r2SCAN+rVV10 predicts that a loss peak (mostly the antisymmetric Si-O stretch of O bonded to two Si) in the infrared difference spectrum (after less before, reacting groups only, field normal to the surface, 20 cm-1 line width) of the step O-SiMe3* + Al2Me6 → O-Al2Me5* + SiMe4 (earlier: SiMe3(NMe2) binds at O-H and loses NMe2 as HNMe2) on α-cristobalite SiO₂(101) surface with 4.9 single silanol groups per nm² (1.6 nm² cell) (remark: such values missed their lab check in r2SCAN+rVV10; the product may have lower forms) has a vibrational frequency in the harmonic approximation of 1084 1/cm. HSE06//r2SCAN+rVV10 gives the removal of one surface atom as TiF4(g) on fluorinated anatase TiO2(101), with 5.2 terminal F and 5.2 bridging F per nm², after adsorbing 1.7 HF per nm² (1.16 nm² cell) (remark: not checked against measurements; a rebuilt layer, which a real surface needn't reach; an upper bound) a ΔE_removal at the most favorable site found, with any ligands drawn from the surface of 1.01 eV.